DFT results

| Formula | Case | Theory | Remark | Barrier to migration along the (0 0 1) plane [eV] | 3D migration energy Em (upper bound) [eV] |
|---|---|---|---|---|---|
| ZnO | Al interstitial migration, 3+ charge state | r2SCAN | In r2SCAN a form with the displaced host atom further from the guest, or the host further rearranged, lies up to 0.3 eV below the lowest compact form | 1.61 | 1.67 |